Computed values

Calculations on Ti-substituted Al0.67Sc0.33N in the zinc blende structure, 18.8% of cation sites, charge-balanced by empty cation sites (6.25% of cation sites) (relaxed lattice parameters and positions (zero stress), one Al20Sc16Ti9N48 SQS, no configurational averaging) with r2SCAN+rVV10 yield a CN_eff(Sc) of 3.8, an average first-shell bond length of Sc of 2.088 Å, a CN_eff(Al) of 3.9, an average first-shell bond length of Al of 1.905 Å, a CN_eff(Ti) of 3.9 and an average first-shell bond length of Ti of 1.911 Å.
Calculations on a Zr atom (bonded to 6 O at 2.00 to 2.73 Å; 2.0 Å from the defect's centre; 0.5 Å into the amorphous ZrO2 from the interface) at an O vacancy (charge 0; 0.6 Å into the amorphous ZrO2 from the interface) in a stack of a-ZrO2-coated a-Al2O3 with HSE06 ΔSCF (remark: atoms' shifts narrowly missed their lab check; one small model of the interface) yield a Zr 3d CLS vs. mean BE inside defect-free a-ZrO2 of -0.64 eV.
Calculations on a freestanding (111) thin film (t = 0.92 nm) of cobalt disilicide (CoSi2) (space group Fm-3m, cubic) (9 atomic layers thick, terminated on each side by Si 0.77 Å above the next Co plane before relaxation, current in the [10-1] direction at 300 K) with RPBE on rescaled r2SCAN geometries (remark: not checked against measurements) yield a ballistic conductance divided by width (Gb/W) of 11.5 G₀/nm, an area-normalized ballistic conductance of 0.956 ×10¹⁵ S/m², a ballistic G/A as a fraction of the bulk value of 1.22 and a relative conductivity σ/σ_bulk (constant-τ approximation, same τ for both) of 0.747.
With ωB97M-V/SMD//B3LYP-D4, we obtain for the first transition state in the aqueous oxidation of the Si-H bond of Si(GeH3)3-H (a cluster model of SiGe) by H2O2 (3 further explicit waters, etchant at 1 mol/L, multistep oxidation; at this point: Si-O forms and 2 H transfers) a WBI of the Si–H bond to the leaving group of 0.90, an IAO charge on the central Si atom of 0.40 e, a leaving H atom charge (IAO) of -0.15 e and a Wiberg bond order (WBO) of the forming silicon–oxygen bond of 0.32.
With ωB97M-V//ωB97X-D3(BJ), we obtain for gaseous V(OH) (name: hydroxovanadium) a ΔE_relax (cation, neutral geometry → cation geometry) of -0.13 eV and an energy change of the anion on relaxation from the neutral geometry of -0.03 eV.
Calculations on a free-standing 0.99 nm thick (001) film of Ru2Si (space group Pnma) (16 atomic layers, both faces Si-terminated and cut 0.24 Å above the next Ru layer, 300 K, current along [100]) with r2SCAN (remark: not checked against measurements) yield a ballistic conductance divided by width (Gb/W) of 5.11 G₀/nm, an area-normalized ballistic conductance of 0.401 ×10¹⁵ S/m², a ballistic G/A as a fraction of the bulk value of 0.801 and a relative conductivity σ/σ_bulk (constant-τ approximation, same τ for both) of 0.698.
With LDA, we obtain for Hf0.5Zr0.5O2 + 6.25 at.% Ca (cation basis), orthorhombic Pbca, antipolar, with 3.12% of O sites empty to balance the dopant charge (relaxed lattice parameters and positions (zero stress), one Hf15Zr15Ca2O62 SQS, no configurational averaging) (remark: not checked against measurements) a smallest pseudocubic lattice constant of 4.967 Å, a middle pseudocubic lattice parameter of 5.054 Å and a longest pseudocubic axis of 5.209 Å.
Calculations on a supported Mn_2 cluster on bare c-TaN(100) with a distorted substrate (best structure from the search, no reaction with the substrate) with r2SCAN+rVV10 (remark: this method missed its lab check; rests on an intact structure that is metastable against reacting with the surface; the slab's magnetism may be an artefact; a soft, vacancy-free slab, unlike the real crystal) yield an Eb/n relative to isolated adatoms (positive = attractive) of 0.45 eV, a dissociation energy for loss of one atom as an isolated adatom of 0.91 eV and an average energy per atom needed to remove all atoms of the cluster from the surface to vacuum as free atoms of 2.57 eV.
With HSE06, we obtain for substitutional Sn on the Ge site (SnGe) in α-quartz germanium dioxide an E_ZPL (electron capture, initial charge +1) of 5.55 eV, a dFC (electron capture, initial charge state +1) of 1.58 eV, an avg. phonon energy (e⁻ capture at q = +1) of 50 meV, a lower limit on the Huang–Rhys factor for electron capture by a center of charge +1 of 31.5, a classical energy barrier to non-radiative electron capture by the defect in charge state +1 of 2.49 eV and a luminescence peak if a centre of charge +1 captures an electron radiatively of 3.97 eV.
Calculations on a t-Hf0.5Zr0.5O2 (110) slab in vacuum (P42/nmc, 6 cation layers) (indexed on a 3.6 × 3.6 × 5.2 Å cell, Hf and Zr in alternate planes, at +1.5% biaxial strain, bare, held to its symmetry) with r2SCAN+rVV10 (remark: not checked against measurements; keeps its phase only while its symmetry is held) yield an average net cation charge from Bader analysis in cation layer 1 from the surface, mean of both surfaces of 2.61 e, an average net cation charge from Bader analysis in cation layer 2 from the surface, mean of both surfaces of 2.67 e and an average net cation charge from Bader analysis in cation layer 3 from the surface, mean of both surfaces of 2.67 e.
With r2SCAN, we obtain for the N-vacancy pair (NO–VO) in magnesium oxide (MgO) (lowest-energy configuration for each charge state) (remark: not checked against measurements) a lowest principal value of the elastic dipole tensor for q = +1, EF = E_VBM (positive = expansive) of 5.4 eV, an elastic dipole P_mid (intermediate eigenvalue, positive for outward expansion of the crystal), charge +1, EF = VBM of 8.6 eV and a maximum eigenvalue of the elastic dipole tensor Pij for q = +1 and EF = E_VBM (positive = expansive) of 9.2 eV.
With HISS, we obtain for nitrogen incorporated in place of oxygen in an amorphous oxide of In, Ga and Zn in the atomic ratio 2:1:2 (first shell of the O site before the defect is introduced: Zn at 2.01 Å, In at 2.08, 2.19 and 2.24 Å) (remark: a learned potential made the glass; not checked against measurements, and a related check on crystals missed; one site in one model) an O vacancy filling energy relative to ½N2 (q = 0 empty, q = -1 filled, EF at the CBM, negative if exothermic) of -0.22 eV and an O vacancy filling energy relative to ½N2 (q = +2 empty, q = -1 filled, EF at the CBM, negative if exothermic) of -2.19 eV.